DFT results

C + Sc system (two neutral atoms in free space), lowest-energy electronic solution found, interaction potential in units of the bare nucleus–nucleus Coulomb energy
functional: scalar-relativistic r2SCAN
remark: not checked against measurements
screening function (1.4 Å apart): -0.000992
screening function (1.5 Å apart): -0.00213

an isolated pair of neutral Sr and Sn atoms, lowest electronic state found, the interaction energy over the bare nuclei's repulsion
functional: scalar-relativistic r2SCAN
remark: not checked against measurements
screening function (2.2 Å apart): 0.000188
screening function (2.4 Å apart): 4.63e-05
screening function (2.6 Å apart): -6.74e-05
screening function (2.8 Å apart): -0.000140

an isolated pair of neutral Pd and Xe atoms, lowest electronic state found, the interaction energy over the bare nuclei's repulsion
functional: scalar-relativistic r2SCAN
remark: not checked against measurements
screening function (1.4 Å apart): 0.00181
screening function (1.5 Å apart): 0.00124
screening function (1.6 Å apart): 0.000838
screening function (1.8 Å apart): 0.000350
screening function (2 Å apart): 0.000111
screening function (2.2 Å apart): 4.51e-06

an isolated pair of neutral Mg and Te atoms, lowest electronic state found, the interaction energy over the bare nuclei's repulsion
functional: scalar-relativistic r2SCAN
remark: not checked against measurements
screening function (1.2 Å apart): 0.00621
screening function (1.3 Å apart): 0.00460
screening function (1.4 Å apart): 0.00341
screening function (1.5 Å apart): 0.00248
screening function (1.6 Å apart): 0.00175
screening function (1.8 Å apart): 0.000691

Mg + Ba system (two neutral atoms in free space), lowest-energy electronic solution found, interaction potential in units of the bare nucleus–nucleus Coulomb energy
functional: scalar-relativistic r2SCAN
remark: not checked against measurements
screening function (1.8 Å apart): 0.00178
screening function (2 Å apart): 0.00108
screening function (2.2 Å apart): 0.000658
screening function (2.4 Å apart): 0.000395
screening function (2.6 Å apart): 0.000236
screening function (2.8 Å apart): 0.000150

Kr + Te system (two neutral atoms in free space), lowest-energy electronic solution found, interaction potential in units of the bare nucleus–nucleus Coulomb energy
functional: scalar-relativistic r2SCAN
remark: not checked against measurements
screening function (3.5 Å apart): 3.57e-06
screening function (3.75 Å apart): -4.69e-07

an isolated pair of neutral Fe and Os atoms, lowest electronic state found, the interaction energy over the bare nuclei's repulsion
functional: scalar-relativistic r2SCAN
remark: not checked against measurements
screening function (0.3 Å apart): 0.114
screening function (0.35 Å apart): 0.0878
screening function (0.4 Å apart): 0.0678
screening function (0.45 Å apart): 0.0532
screening function (0.5 Å apart): 0.0424
screening function (0.6 Å apart): 0.0274

Cl + Cr system (two neutral atoms in free space), lowest-energy electronic solution found, interaction potential in units of the bare nucleus–nucleus Coulomb energy
functional: scalar-relativistic r2SCAN
remark: not checked against measurements
screening function (1.8 Å apart): -0.000680
screening function (2 Å apart): -0.00124

an isolated pair of neutral La and Ta atoms, lowest electronic state found, the interaction energy over the bare nuclei's repulsion
functional: scalar-relativistic r2SCAN
remark: not checked against measurements
screening function (0.9 Å apart): 0.00723
screening function (1 Å apart): 0.00504

Ne + Pt system (two neutral atoms in free space), lowest-energy electronic solution found, interaction potential in units of the bare nucleus–nucleus Coulomb energy
functional: scalar-relativistic r2SCAN
remark: not checked against measurements; lacks spin-orbit coupling, which matters here
screening function (2.6 Å apart): 1.54e-05
screening function (2.8 Å apart): 5.67e-06

Li + Al system (two neutral atoms in free space), lowest-energy electronic solution found, interaction potential in units of the bare nucleus–nucleus Coulomb energy
functional: scalar-relativistic r2SCAN
remark: not checked against measurements
screening function (0.25 Å apart): 0.286
screening function (0.3 Å apart): 0.244
screening function (0.35 Å apart): 0.213
screening function (0.4 Å apart): 0.185
screening function (0.45 Å apart): 0.158
screening function (0.5 Å apart): 0.134

Mn + Zr system (two neutral atoms in free space), lowest-energy electronic solution found, interaction potential in units of the bare nucleus–nucleus Coulomb energy
functional: scalar-relativistic r2SCAN
remark: not checked against measurements
screening function (0.6 Å apart): 0.0385
screening function (0.7 Å apart): 0.0256
screening function (0.8 Å apart): 0.0163